Computed values

Within r2SCAN meta-GGA, BaAg2F6 (P-31m) is found to have a formation energy per atom of -2.18 eV atom⁻¹. Y2PdAg6 (C2/m) was studied in r2SCAN meta-GGA, where its formation energy per atom equals -0.28 eV atom⁻¹. Li6TeS2 (I4/mmm) was studied in r2SCAN meta-GGA, where its formation energy per atom equals -1.37 eV atom⁻¹. Ba2Sn3S8 (C2/m) was studied in r²SCAN+rVV10, where its formation energy per atom equals -1.10 eV atom⁻¹. VFePt14 (P4/mmm) was studied in r2SCAN meta-GGA, where its formation energy per atom equals -0.23 eV atom⁻¹. Sc2IrPd (Fm-3m) was studied in r2SCAN meta-GGA, where its formation energy per atom equals -1.04 eV atom⁻¹. CeHgF6 (Fm-3m) was studied in r2SCAN meta-GGA, where its formation energy per atom equals -3.02 eV atom⁻¹. Within r²SCAN+rVV10, HgAl2Te3S (P1) is found to have a formation energy per atom of -0.57 eV atom⁻¹. Mn7B3 (P63mc) was studied in r2SCAN meta-GGA, where its formation energy per atom equals -0.18 eV atom⁻¹. Au2InGe (R-3m) was studied in r2SCAN meta-GGA, where its formation energy per atom equals -0.03 eV atom⁻¹. Within r2SCAN meta-GGA, MoNi2Pt9 (P4/mmm) is found to have a formation energy per atom of -0.16 eV atom⁻¹. KICl4 (I4/mcm) was studied in r²SCAN+rVV10, where its formation energy per atom equals -1.05 eV atom⁻¹. Measurements on KICl4 (monoclinic, H0_10, P21/c) find a formation enthalpy of -570 kJ/mol (298 K). Within r2SCAN meta-GGA, Li3ErSb2 (P-3m1) is found to have a formation energy per atom of -0.95 eV atom⁻¹. ZnFeI4 (I-4) was studied in r²SCAN+U+rVV10, where its formation energy per atom equals -0.53 eV atom⁻¹. IrPt3Ge4 (Pm) was studied in r2SCAN meta-GGA, where its formation energy per atom equals -0.46 eV atom⁻¹. Within r²SCAN+U+rVV10, Tl3Mn2GeCl9 (P-3m1) is found to have a formation energy per atom of -1.29 eV atom⁻¹.